Within rVV10, C34H44 (P-1, triclinic) (at p = 1 GPa) (remark: doubtful: the cell isn't fully relaxed) is found to have a directionally averaged hole effective mass (harmonic mean) of 6.283 mₑ.